Within r²SCAN+rVV10, wurtzite AlAs in P63mc is found to have a conduction-band density of states effective mass of 2.12 m_e, a density of states effective mass of holes m_dh of 1.31 m_e, a minimum CB to CB+1 separation ΔE_min around the CBM of 0.25 eV, a minimum directional electron effective mass of 0.29 m_e, an electron effective mass in the heaviest direction of 0.33 m_e and an abs(E_c↑ − E_c↓) of 0.00 eV. Experimentally, AlAs (zincblende, F-43m) has an electron mass of 0.35 m_e (300 K).

Within r²SCAN+rVV10, ScGaTeO6 in P321 is found to have a conduction-band density of states effective mass of 0.48 m_e, a density of states effective mass of holes m_dh of 22.82 m_e, a minimum CB to CB+1 separation ΔE_min around the CBM of 0.25 eV, a minimum directional electron effective mass of 0.46 m_e, an electron effective mass in the heaviest direction of 0.57 m_e and an abs(E_c↑ − E_c↓) of 0.00 eV.

Within a calculation of effective masses (r²SCAN on HSE06's structure, without spin-orbit coupling), w-boron nitride in P63mc, no. 186 is found to have a conduction-band density of states effective mass of 0.66 m_e, a density of states effective mass of holes m_dh of 1.49 m_e, an average hole effective mass of 0.92 m_e, a minimum directional electron effective mass of 0.30 m_e, an electron effective mass in the heaviest direction of 0.50 m_e and an abs(E_c↑ − E_c↓) of 0.00 eV.

SnGe2O6 in P42/mnm, no. 136 was studied in a calculation of effective masses (r²SCAN on HSE06's structure, without spin-orbit coupling), where its conduction-band density of states effective mass equals 0.25 m_e, its density of states effective mass of holes m_dh equals 1.46 m_e, its average hole effective mass equals 1.49 m_e, its minimum CB to CB+1 separation ΔE_min around the CBM equals 2.85 eV, its minimum directional electron effective mass equals 0.22 m_e and its electron effective mass in the heaviest direction equals 0.27 m_e.